Computed values

DFT (r2SCAN) gives (110) cleavage of cubic RuTi in Pm3̄m (cleavage across an interplanar gap of 2.17 Å, exposing Ru and Ti atoms on each side) a density of broken bonds of 60.2 per nm² and a longitudinal elastic stiffness along the plane's normal of 379 GPa. DFT (r2SCAN) predicts that (210) cleavage of cubic Ir in Fm3̄m (bulk interplanar distance at the cut d = 0.86 Å) has a density of broken bonds of 60.5 per nm² and a longitudinal elastic stiffness along the plane's normal of 690 GPa.